First-principles data

When interstitial Au in β-Si3N4 [P63/m] (charge +1, no free-carrier scattering, 1e20 defects/cm³, averaged over directions) is calculated with PBEsol (partly with r²SCAN force constants) + T-matrix and Boltzmann transport (remark: the same calculation in r2SCAN missed its lab check on dopants that give free carriers; the defect's scattering is probably a little low; this method makes the pure crystal's conductivity far too high), the lattice thermal conductivity at 300 K (free paths limited by boundaries to 20 nm) is 21.0 W/(m K), the lattice thermal conductivity at 300 K (free paths limited by boundaries to 100 nm) is 47.1 W/(m K) and the lattice thermal conductivity at 300 K (free paths limited by boundaries to 1000 nm) is 77.9 W/(m K).
We ran HSE06 (partly with r²SCAN force constants) + T-matrix and Boltzmann transport on manganese at the zinc position (Mn_Zn) in ZnO (defect charge +1, spin moment 4 μ_B, concentration 1·10²⁰ cm⁻³, neglecting scattering by free electrons and holes) (remark: the same calculation in r2SCAN missed its lab check on dopants that give free carriers; the defect's scattering is probably a little low; leaves out scattering by the defect's spin or reorientation; from a small supercell, whose images affect the defect strongly) and found that its lattice thermal conductivity at 300 K (perpendicular to c) is 37.7 W/(m K) and its lattice thermal conductivity at 300 K (along c) is 39.7 W/(m K).
We ran PBEsol (partly with r²SCAN force constants) + T-matrix and Boltzmann transport on interstitial Al in 4H-SiC [P63mc] (4H polytype, charge +1, no free-carrier scattering, averaged over directions) (remark: the same calculation in r2SCAN missed its lab check on dopants that give free carriers; the defect's scattering is probably a little low; rough, as it's largely extrapolated to long waves; from a small supercell, whose images affect the defect strongly) and found that its lattice thermal conductivity at 300 K (1e21 defects/cm³) is 73.2 W/(m K).
We ran HSE06 (partly with r²SCAN force constants) + T-matrix and Boltzmann transport on selenium at the oxygen position (Se_O) in rutile SnO2 [P42/mnm] (charge q = 0, with off-site relaxation of Se, n_def = 1×10²⁰ cm⁻³, avg. over directions) (remark: the same calculation in r2SCAN missed its lab check) and found that its lattice thermal conductivity at 300 K (with only the defect's mass change) is 42.7 W/(m K) and its lattice thermal conductivity at 300 K (with only the defect's force-constant change) is 34.2 W/(m K).
We ran PBEsol (partly with r²SCAN force constants) + T-matrix and Boltzmann transport on tungsten at the gallium position (W_Ga) in α-Ga2O3 [R-3c] (direction-averaged, q = +3, n_def = 1e20 cm⁻³, carrier-phonon scattering not included) (remark: the same calculation in r2SCAN missed its lab check on dopants that give free carriers; the defect's scattering is probably a little low) and found that its lattice thermal conductivity at 300 K (free paths limited by boundaries to 20 nm) is 4.76 W/(m K), its lattice thermal conductivity at 300 K (free paths limited by boundaries to 100 nm) is 6.72 W/(m K) and its lattice thermal conductivity at 300 K (free paths limited by boundaries to 1000 nm) is 9.48 W/(m K).
When chromium at the indium position (Cr_In) in InAs (defect charge +1, spin moment 2 μ_B, concentration 1·10²⁰ cm⁻³, neglecting scattering by free electrons and holes) is calculated with HSE06 (partly with r²SCAN force constants) + T-matrix and Boltzmann transport (remark: the same calculation in r2SCAN missed its lab check on dopants that give free carriers; leaves out scattering by the defect's spin or reorientation), the lattice thermal conductivity at 300 K (with only the defect's mass change) is 23.5 W/(m K).
When chromium at the germanium position (Cr_Ge) in zincblende Ge0.5Si0.5 [F-43m] (modeled as ordered, net defect charge -1 e, 2S = 3, defects at 1 × 10²⁶ m⁻³, scattering by free carriers omitted) is calculated with HSE06 (partly with r²SCAN force constants) + T-matrix and Boltzmann transport (remark: the same calculation in r2SCAN missed its lab check on dopants that give free carriers; leaves out scattering by the defect's spin or reorientation; rough, as its electronic state depends on the k-points; the real, disordered material conducts heat much less well; rough, as an atom is too loosely held to be harmonic), the lattice thermal conductivity at 300 K (free paths limited by boundaries to 20 nm) is 7.67 W/(m K), the lattice thermal conductivity at 300 K (free paths limited by boundaries to 100 nm) is 14.8 W/(m K) and the lattice thermal conductivity at 300 K (free paths limited by boundaries to 1000 nm) is 21.0 W/(m K).
When iron at an interstitial site (Fe_i) in sapphire (Al2O3) (defect charge +3, spin moment 1 μ_B, 1×10²⁰ defects per cm³, phonon-electron scattering not included) is calculated with HSE06 (partly with r²SCAN force constants) + T-matrix and Boltzmann transport (remark: the same calculation in r2SCAN missed its lab check on dopants that give free carriers; the defect's scattering is probably a little low; leaves out scattering by the defect's spin or reorientation), the lattice thermal conductivity at 300 K (perpendicular to c) is 26.6 W/(m K) and the lattice thermal conductivity at 300 K (along c) is 27.7 W/(m K).
When sodium at an interstitial site (Na_i) in GaN (direction-averaged, q = +1, n_def = 1e20 cm⁻³, carrier-phonon scattering not included) is calculated with HSE06 (partly with r²SCAN force constants) + T-matrix and Boltzmann transport (remark: the same calculation in r2SCAN missed its lab check on dopants that give free carriers; the defect's scattering is probably a little low), the lattice thermal conductivity at 300 K (with only the defect's force-constant change, as if it had no mass) is 149 W/(m K).
We ran r²SCAN + T-matrix and Boltzmann transport on antimony at the beryllium position (Sb_Be) in wurtzite BeO [P63mc] (direction-averaged, q = +3, n_def = 1e20 cm⁻³, carrier-phonon scattering not included) (remark: this method missed its lab check on dopants that give free carriers; the defect's scattering is probably a little low; its structure depends on the supercell's size) and found that its lattice thermal conductivity at 300 K (free paths limited by boundaries to 20 nm) is 36.4 W/(m K), its lattice thermal conductivity at 300 K (free paths limited by boundaries to 100 nm) is 65.2 W/(m K) and its lattice thermal conductivity at 300 K (free paths limited by boundaries to 1000 nm) is 87.5 W/(m K).